Calculated properties

clean Co(0001) vs. SiOCH modelled as methylated a-SiO$_{2}$ with 2.8 Si-CH$_{3}$/nm² and 1.4 OH/nm², initial uptake of bis(ethylcyclopentadienyl)ruthenium after the inhibitor bis(dimethylamino)dimethylsilane (100 Pa; a full layer wherever it stays), p$_{precursor}$ = 10 Pa | transition-state theory on optB88-vdW//r2SCAN+rVV10 (no better than guessing on published processes) (remark: r2SCAN+rVV10 missed its lab check on sticking probabilities; first steps on ideal surfaces, not a film's selectivity; one patch of a glass that a learned potential made; the slab may have a lower form; this approach missed its lab check on selectivity; uptake on Co(0001) may be too high; uptake on SiOCH may be too high) | log10 of the ratio of the uptake rate on Co(0001) to that on SiOCH at 150 °C 23.4 | log10 of the ratio of the uptake rate on Co(0001) to that on SiOCH at 250 °C 18.3 | log10 of the ratio of the uptake rate on Co(0001) to that on SiOCH at 350 °C 14.6